Calculated properties

the Co2BaGe2(100) surface (I4/mmm) (thickness t = 5.9 Å) was studied in hybrid DFT (HSE06), where its theoretical bandgap equals 0.0 eV. Within evGW0@r²SCAN, IrAgTe2 (R-3m) (remark: doubtful: the step to a band edge, which was taken from another method's bands, may not hold here) is found to have a theoretical bandgap of 1.0 eV.